Simulation summary

Calculations on one additional Ar atom incorporated in an amorphous Ti₃₅Si₂₂N₄₃ matrix (mean over cells, most stable site half filled in equilibrium with ideal Ar gas) with DFT (r2SCAN) (remark: not checked against measurements; a most stable site has a host atom moved to another place, and a lower one may have been missed; a learned potential made the glass) yield a log10 of the gas pressure in bar at 25 °C of 44.5, a log10 of the gas pressure in bar at 100 °C of 36.9 and a log10 of the gas pressure in bar at 400 °C of 23.2. With RPBE on rescaled r2SCAN geometries, we obtain for one additional He atom incorporated in an amorphous Ta₄N₅ matrix (mean over cells, most stable site half filled in equilibrium with ideal He gas) (remark: not checked against measurements; a cell of the glass isn't fully settled; a learned potential made the glass) a log10 of the gas pressure in bar at 25 °C of 21.3, a log10 of the gas pressure in bar at 100 °C of 18.2 and a log10 of the gas pressure in bar at 400 °C of 12.7.